First-principles data

lead zirconate titanate 50/50 (space group R3m, no. 160), platinum substitutional on titanium, each chemical potential set to the energy per atom of the pure element; r2SCAN with HSE06 band edges (remark: not checked against measurements); energy of defect formation with the Fermi level at the gap centre: 8.39 eV; thermodynamically stable charge state at EF = E_VBM + Eg/2: 0.00 e
gaseous Pb(OH), name: hydroxolead; binary-encounter-Bethe (BEB) theory on Hartree-Fock orbitals with an ωB97M-V threshold (remark: this method missed its lab check; too low, as an outer core shell is left out); σ_max (total electron-impact ionization): 6.13 Å²
hydroxylated α-cristobalite SiO2(101) (single silanols, 4.9 OH/nm²), reaction O-H* + ZrCp(NMe2)3 → O-Zr(NMe2)3* + CpH (first ligand exchange), lateral cell size 1.63 nm²; RPBE//r2SCAN+rVV10 (remark: r2SCAN+rVV10 missed its lab check on barriers; a barrierless path may exist; a higher saddle may lie on the way; other bonds change too); activation barrier for the reverse reaction, starting from the adsorbed products: 1.54 eV
gaseous Ge(Me-amd)2, name: bis(N,N'-dimethylacetamidinato)germanium; binary-encounter-Bethe (BEB) theory on G0W0 levels//ωB97X-D3(BJ) (remark: not checked against measurements); total electron-impact ionization cross section at 50 eV: 35.4 Å²; total electron-impact ionization cross section at 70 eV: 37.0 Å²; total electron-impact ionization cross section at 100 eV: 35.7 Å²; total electron-impact ionization cross section at 200 eV: 28.0 Å²; total electron-impact ionization cross section at 500 eV: 16.3 Å²; total electron-impact ionization cross section at 1000 eV: 9.82 Å²
reaction MoCp(CO)2(NO)* → MoCp(CO)(NO)* + CO* on Mo(110) precovered with 9.1 CO per nm², lateral cell area: 1.75 nm²; harmonic transition-state theory on optB88-vdW//rev-vdW-DF2 (remark: the same calculation in rev-vdW-DF2 missed its lab check on clean surfaces' barriers; the barrier may be too high, as the path starts above the reactants' lowest state; any barrier to entering the layer is left out; may be too fast, as any rise to the separated fragments isn't counted); base-10 logarithm of the reaction probability per incident gas molecule at 300 °C, if not blocked by the layer: 0.0
C-type yttrium sesquioxide, nitrogen–silicon complex (N_{O}–Si_{Y}), charge -1, spin 1/2, on the Y site with 6 O at a mean 2.28 Å, about C1 symmetry, nucleus: Y with 6 O at 2.19 to 2.62 Å, with the most spin; DD-PBE0 on HSE06 geometries (remark: hardly checked against measurements for such a metal; this charge is never the stable one; the orbital term is left out, and may be large; the isotropic part lacks core polarization); ⁸⁹Y isotropic hyperfine coupling constant: -78.1 MHz; ⁸⁹Y dipolar hyperfine coupling constant T (A∥ = A_iso + 2T): -4.38 MHz
m-zirconium(IV) oxide, lanthanum–nitrogen complex (La_{Zr}–N_{O}), charge -1, spin 1/2, on the O site with 4 Zr at a mean 2.21 Å, about C1 symmetry, nucleus: Zr with 6 O at 2.06 to 2.26 Å and 1 N at 2.28 Å, 2.28 Å from the atom with the most spin; DD-PBE0 on HSE06 geometries (remark: this charge is never the stable one; the isotropic part lacks core polarization); ⁹¹Zr dipolar hyperfine term T (A∥ = a_iso + 2T): 0.73 MHz
gas-phase dissociative ionization e⁻ + C5Me5H → C10H15⁺ (SMILES [CH2]C1=C(C)C(C)C(C)=C1C) + H + 2 e⁻, parent molecule: pentamethylcyclopentadiene; CCSD(T)//ωB97X-D3(BJ); thermodynamic energy threshold E_thr at 0 K: 10.39 eV
bare (0001) surface of β-Si3N4 in a reconstructed form, one impact of a neutral 50 eV Ar atom, θ = 55°, impact parameters 0.82 Å to N at 0.5 Å below the top and 1.53 Å to Si at 1.9 Å below the top, T = 0 K, depth z positive into the slab from the highest host atom, z < 0 above it; r2SCAN molecular dynamics (remark: one trajectory, not a mean); depth of the projectile at t = 25.9 fs: -0.54 Å; depth of the projectile at t = 30.2 fs: -0.19 Å; depth of the projectile at t = 42.1 fs: 0.46 Å; depth of the projectile at t = 43.4 fs: 0.49 Å; depth of the projectile at t = 56.7 fs: 0.26 Å; depth of the projectile at t = 87.2 fs: -1.01 Å
amorphous indium zinc oxide with an atomic In:Zn ratio of 1:2, Zn atom (bonded to 4 O; 3.19 Å from the defect) at an O vacancy (charge 0; the missing O was bonded to 2 In and 2 Zn; nearest metals Zn at 1.5 Å, Zn at 1.6 Å, In at 2.3 Å, In at 2.6 Å and Zn at 2.9 Å); r2SCAN (remark: not checked against measurements; a learned potential made the glass; with the core hole its sign may differ); ΔEB(Zn 1s, initial state) with respect to the pristine-film Zn average: 0.18 eV; initial-state contribution to the Zn 1s binding energy shift, referenced to the same atom with no defect present: 0.01 eV
h-boron nitride (space group P6_3/mmc, no. 194), carbon–magnesium complex (C_{B}–Mg_{B}), charge state 0, C1 symmetry, experimental lattice parameters; r2SCAN; minimum C-N bond distance at the defect site: 1.303 Å; net spin magnetic moment: 0 μ_B
Ir(C2H4)2Cp adsorbed on Ir(111) precovered with 7.4 O per nm², lateral cell area: 1.61 nm²; rev-vdW-DF2; nearest surface Ir distance from adsorbate C: 2.15 Å; longest iridium-carbon bond length in the adsorbate: 2.33 Å; max. C-C bond length (adsorbate): 1.46 Å; Ir-H bond length of the adsorbed species: 1.82 Å; C-H bond length of the adsorbed species: 1.22 Å
ordered Hf0.5Zr0.5O2 (space group Pc, no. 7), strontium–titanium complex (Sr_{Hf}–Ti_{Hf}), ordered phase of the alloy, minimum-energy defect configuration at each q; HSE06 (remark: the pair may not be bound; its two charges lie on unlike sites or axes; not checked against measurements); (3−/4−) thermodynamic transition level above the valence band edge: 5.37 eV; pressure coefficient of ε(-3/-4) − EV: 28 meV/GPa; pressure dependence of the (-3/-4) level depth below EC, d(EC − ET)/dP: -17 meV/GPa
bare W(110) surface, Si atom (in Cl3Si; bonded to 3 Cl, and to 3 W of the surface) of the adsorbed product of the step SiCl4 → SiCl3* + Cl*, areal coverage of 0.88 per square nanometer; r2SCAN on r2SCAN+rVV10 geometries (remark: the product may have lower forms); Bader atomic charge q(Si) in the electronic ground state: 1.58 e; Si Bader charge (core-hole state, incl. hole charge): 0.89 e; change in adsorbate Bader electron population from the ground state to the core-hole state (overestimates electron transfer): 1.03
monoclinic HfO2 (space group P21/c), La on Hf's site next to Nb on Hf's site, charge -1, spin 1/2, about C1 symmetry, nucleus: O with 3 Hf at 2.07 to 2.32 Å, 1 Nb at 2.27 Å and 1 O at 2.37 Å, 2.27 Å from the atom with the most spin; PBEsol on HSE06 geometries; ¹⁷O isotropic hyperfine coupling constant: 0.53 MHz; anisotropic ¹⁷O hyperfine coupling constant b (A∥ = a + 2b): -3.13 MHz; spin density integrated over the atom's Voronoi cell: 0.032 electrons
alpha-Al2O3 (space group R-3c), C on O's site next to F on O's site, charge 0, spin 1/2, about C1 symmetry, nucleus: Al with 5 O at 1.88 to 2.06 Å and 1 C at 1.90 Å, 1.9 Å from the atom with the most spin; DD-PBE0 on HSE06 geometries; ²⁷Al quadrupolar coupling constant: -14.4 MHz; spin density integrated over the atom's Voronoi cell: 0.022 electrons
amorphous indium gallium oxide with an atomic In:Ga ratio of 2:1, O atom (bonded to 4 In at 2.16 to 2.34 Å), quenched structure 8, no defects; r2SCAN (remark: such values missed their lab check; a learned potential made the glass); C_Q(¹⁷O): 1.50 MHz; asymmetry ηQ of the quadrupole coupling tensor: 0.28
Ru36Si54N10 in amorphous form, quenched from the melt; r2SCAN on PBEsol geometries (remark: a learned potential made the glass); DOS(EF): 0.24 states/(eV atom)
amorphous indium gallium oxide with an atomic In:Ga ratio of 1:5, In atom (bonded to 5 O; to 4 O without the defect; 3.26 Å from the defect) at an O vacancy (charge +2; the missing O was bonded to 1 In and 2 Ga; nearest metals In at 1.9 Å, Ga at 2.0 Å, Ga at 2.6 Å, Ga at 2.7 Å and In at 3.3 Å); HSE06 on r2SCAN geometries (remark: such values missed their lab check, which had only other elements; a learned potential made the glass; includes a lasting rearrangement of the glass); ¹¹⁵In nuclear quadrupole coupling constant (C_Q): -256 MHz
germanium, substitutional sulfur, global-minimum configuration found for each charge state; r2SCAN; (1+/0) thermodynamic transition level above the valence band edge: 0.36 eV; pressure coefficient of ε(+1/0) − EV: -18 meV/GPa; pressure dependence of the (+1/0) level depth below EC, d(EC − ET)/dP: 64 meV/GPa; vs lab value: Ge (Fd-3m): defect level below the conduction band 0.3 eV (for S, donor (+/0), substitutional)
tetragonal SrTiO3 (space group I4/mcm), Ir on Ti's site, charge 0, spin 1/2, about C1 symmetry, nucleus: O with 1 Ir at 1.96 Å, 1 Ti at 1.99 Å and 2 Sr at 2.67 Å, 1.96 Å from the atom with the most spin; r2SCAN on HSE06 geometries (remark: some of the distortion may be the host's own; in a test radical the isotropic part was over 25% off the all-electron value); ¹⁷O isotropic hyperfine coupling constant: -10.9 MHz; anisotropic ¹⁷O hyperfine coupling constant b (A∥ = a + 2b): -13.9 MHz
tantalum heminitride (space group P-31m, no. 162), interstitial cadmium; optB86b-vdW on r2SCAN geometries (remark: not checked against measurements); heat of solution of Cd from bulk cadmium: 8.63 eV
2H-tungsten(IV) selenide, niobium–phosphorus complex (Nb_{W}–P_{Se}), 2H polytype, at the measured lattice, charge 0, Cs symmetry, atom: the defect's P, with 2 W and 1 Nb as neighbours; r2SCAN; highest local vibrational mode (LVM) frequency with only this atom allowed to move: 356 cm⁻¹; single-atom vibrational frequency along the axis of intermediate stiffness with all other atoms frozen: 344 cm⁻¹; Einstein wavenumber along the softest principal axis (all other atoms fixed): 325 cm⁻¹
gallium mononitride, platinum substitutional on gallium, charge q = 0, 2S = 3; r2SCAN + T-matrix (remark: not checked against measurements; leaves out scattering by the defect's spin or reorientation); lowest phonon scattering resonance frequency (sharp or broad) from phase-shift analysis: 2.1 THz